Computed values

r2SCAN+rVV10 with HSE06 band edges run on P6/mmm SrAg5(0001) on F-43m GaAs(110) (remark: this method failed a lab check: a barrier's change between two metals on one substrate) finished: n-type Schottky barrier height = 0.83 eV, p-type Schottky barrier height = 0.48 eV